Calculated properties

Crystal; Symmetry; System; Theory; Remark; Result
orthorhombic La2CuGa; Pmm2; -; r²SCAN; -; "λep 0.954; electron MFP at 300 K 1.595 nm"
Ag3NbS3Se; R3m; on the lattice of Ag3VS3Se; r²SCAN; -; calculated lowest direct bandgap 2.117 eV
monoclinic ScInGa2N4; P2/m; +3% uniaxial strain parallel to [001]; GLLB-SC; -; calculated bandgap 1.68 eV
cubic ScHfRuPt; F-43m; -; GGA-PBEsol; without LO-TO splitting; top zone-centre optical mode 242 cm^-1